Simulation summary

Q: What does SCAN give for Cd2 Hf1 O6 Zr1 (space group Fm-3m, #225) (remark: doubtful: it includes the strain energy of another functional's geometry)?
A: The heat of formation is -2.5 eV atom⁻¹.

Q: What does LAK give for Pb2 Si1 (space group Imm2, #44) (ε_[100] = +1.5%, uniaxial)?
A: The calculated band gap is 0.0 eV.

Q: What does rVV10 give for Ni1 S3 Sb1 (space group C2/m, #12)?
A: The heat of formation is -0.2 eV atom⁻¹.

Q: What does DFT (PBEsol) give for C54-TiSi2 (ε_[001] = +1%, uniaxial)?
A: The electronic density of states near the Fermi level (within about 0.2 eV) is 0.379 states/eV per atom.

Task: estimate the PET-OMAD-S (machine-learned potential) result for In2 O8 P1 V1 (space group Amm2, #38) ((001) in-plane biaxial strain of +3.6%).
Answer: E(ε) − E(0) 19.06 meV atom⁻¹ and mean in-plane stress σ∥ (positive = tensile) 6.247 GPa

Task: estimate the LDA (VWN) result for a sheet of MnBr2 (+1.5% biaxial strain in its plane).
Answer: max. atomic spin moment ms 4.453 μB

Task: estimate the PBE+D3(BJ) result for AlBN2 (space group P-6m2).
Answer: cell parameter a 2.869 Å, crystal density 2.238 g/cm³, ⟨dNN⟩ 1.657 Å, smallest first-neighbour distance of aluminum 1.657 Å and longest Al–neighbour distance in the first coordination sphere 1.657 Å

Q: What does PET-MAD-S 1.6+D3(BJ) (machine-learned potential) give for LiSbBr4 (space group R-3m)?
A: The cell volume per atom is 26 Å³/atom.

Q: What does r2SCAN meta-GGA give for an atomically thin sheet of Mo2 O8 Zr1 (+2% in-plane biaxial strain)?
A: The ⟨dNN⟩ is 1.788 Å, the thickness between the outermost atoms is 6.779 Å, the smallest first-neighbour distance of molybdenum is 1.682 Å and the longest Mo–neighbour distance in the first coordination sphere is 1.807 Å.

Task: estimate the DFT-LDA result for ordered In0.5Ga0.5Sb (space group P3m1, #156).
Answer: cell volume per atom 31 Å³/atom

Q: What does HSE06@PBE give for La1 O3 Y1 (space group P3m1, #156) (ε_[11-20] = +3%, uniaxial)?
A: The calculated band gap is 5.9 eV.

Task: estimate the DFT (PBE) result for Cu2 Ni1 S4 Sn1 (space group I-42m, #121).
Answer: electronic density of states near the Fermi level (within about 0.2 eV) 0.680 states/eV per atom, spin polarization P close to the Fermi level -24.16 % and max. atomic spin moment ms 0.581 μB